With Meep, on r2SCAN+U with the gap of HSE06, we obtain for Pd$_3$NiO$_6$ (Pbam) (gap: HSE06, wavelength: 337, period: 93, width: 28, height: 138) a wire-grid extinction ratio (ER) at λ = 337 nm of 33.0 dB and a WGP transmission T (λ = 337 nm) of 63 %.